Formula, Space group, Method, Energy of mixing from Pb5SnS6 and Pb5SnSe6 in the P2/m structure [meV/atom]
Pb₅S₅SeSn, No. 6, hybrid DFT (HSE06), 0.133